We ran hybrid DFT (HSE06) on Hf3Ge3N8 in R-3m (remark: doubtful: it includes the strain energy of another functional's geometry) and found that its ΔE_mix vs. Fd3̄m Ge₃N₄ and Fd3̄m Hf₃N₄ is 200.6 meV atom⁻¹. When HfGe₅N₈ in F4̄3m, no. 216 is calculated with RPA@r2SCAN, the ΔE_mix vs. Fd3̄m Ge₃N₄ and Fd3̄m Hf₃N₄ is 112.1 meV atom⁻¹.